Calculated properties

Crystal	Space group	Case	Theory	Remark	Result
layered hexagonal GaN co-doped with 8.33 cat% Mg and 8.33 cat% Ti, held flat	-	on a wurtzite-phase (0001) template at +2% epitaxial strain, single quasirandom Ga<sub>40</sub>Mg<sub>4</sub>Ti<sub>4</sub>N<sub>48</sub> supercell	DFT (r2SCAN)	the same calculation in HSE06 missed its lab check	computed E<sub>gap</sub> (counting any defect levels) 1.82 eV
a-InGaZnO<sub>4</sub> terminated by OH at an areal density of 6.9 nm⁻²	-	band of the O-H stretch of weakly hydrogen-bonded OH bonded to Ga and In (one mode per cell) at the reacting site after the step O-H* + Si2Cl6 → O-Si(SiCl3)Cl2* + HCl (SiCl3 = trichlorosilyl), in-plane cell area of 1.2 nm²	r2SCAN+rVV10	not checked against measurements; one small patch, and a learned potential made the glass; the product may have lower forms	IR intensity per cell with the field normal to the surface 53 km/mol
fluorinated monoclinic HfO2(001), with 7.6 bridging F per nm², then modified (added HF: 0.9 per nm²)	-	recoil ejection of HfF3 from the surface, HfF<sub>3</sub> kicked as a unit along the outward surface normal, shared ligands included, bound by 4 Hf-O and 2 F-Hf bonds, Hf 1.74 Å below the topmost atom, 1.06 nm² supercell, T = 0 K	r2SCAN+rVV10 on r2SCAN geometries	not checked against measurements	energy to remove a neutral HfF<sub>3</sub> fragment to infinity without any relaxation 14.46 eV
wurtzite Zn<sub>0.67</sub>Mg<sub>0.33</sub>O with 16.7% Ca on the cation sublattice	-	zero external stress, random alloy modelled by one Zn<sub>24</sub>Mg<sub>16</sub>Ca<sub>8</sub>O<sub>48</sub> SQS	DFT (r2SCAN)	the same calculation in r2SCAN+rVV10 missed its lab check	ε<sub>∞</sub>,⊥ 3.48; electronic dielectric constant along [0001] 3.53
alpha-Al2O3	R-3c	Cl on O's site next to Y on Al's site, charge +2, spin 1/2, about C1 symmetry, nucleus: Cl with 3 Al at 2.15 to 2.25 Å and 1 Y at 2.55 Å, part of the defect, 6.12 Å from the atom with the most spin	DD-PBE0 on HSE06 geometries	the sign means little, as η is near 1	C<sub>Q</sub>(³⁵Cl) 13.9 MHz
baddeleyite (ZrO<sub>2</sub>)	-	Nb–Ga defect pair (Nb<sub>Zr</sub>–Ga<sub>Zr</sub>), charge +1, spin 1/2, about C1 symmetry, nucleus: O with 3 Zr at 2.04 to 2.18 Å, 2.94 Å from the atom with the most spin	hybrid DFT (HSE06)	a lower, rearranged state exists	¹⁷O A-tensor eigenvalue of smallest magnitude 0.29 MHz; intermediate-magnitude principal value of the ¹⁷O hyperfine tensor 0.58 MHz; oxygen-17 hyperfine interaction tensor eigenvalue farthest from zero -12.0 MHz; core contribution to the ¹⁷O Fermi contact term 3.36 MHz
a-InGaZnO (In:Ga:Zn = 1:1:2)	-	O atom (of a hydroxyl; neighbours Zn at 1.99 Å (which has 4 O), In at 2.27 Å (6 O), In at 2.36 Å (6 O); H at 0.967 Å; 0.97 Å from the defect) at interstitial H (charge +1; as a hydroxyl; nearest metals Zn at 2.4 Å, In at 2.6 Å, In at 2.7 Å, Zn at 2.9 Å and Zn at 3.0 Å), 1 eV smearing, energy calibration from the experimental ZnO peak position	LAK with a full core hole on r2SCAN geometries	such values missed their lab check; a learned potential made the glass	oxygen K-edge XAS onset (0.25 Mb cross-section threshold) 533.02 eV; O K-edge XAS centroid (528–548 eV) 539.20 eV; E<sub>peak</sub> (O K-edge XAS, peak 1 of 3) 534.6 eV; energy of the 2nd of 3 peaks in the O K-edge XANES 539.7 eV; energy of the 3rd of 3 peaks in the O K-edge XAS spectrum 542.3 eV
α-cristobalite SiO2(101) with 4.9 single silanols per nm²	-	etch step (*O)2SiF2 + HCl(g) + NH3(g) → (*O)SiClF2 + *OH + NH3(g) (HCl breaking the Si-O back bond, with NH3 as the proton's relay; once the site has reacted with 1 HF), 1.63 nm² cell	RPBE//r2SCAN+rVV10	r2SCAN+rVV10 missed its lab check on barriers; a higher saddle may lie on the way; the saddle covers only a later part of the step; the saddle covers only part of the step	reverse barrier height measured from the adsorbed product state 0.12 eV